r²SCAN run on Ru in P63/mmc, interstitial F, most stable site, F next to 4 Ru (remark: rough, from a coarse k-mesh) finished: relaxation volume = 13.5 Å³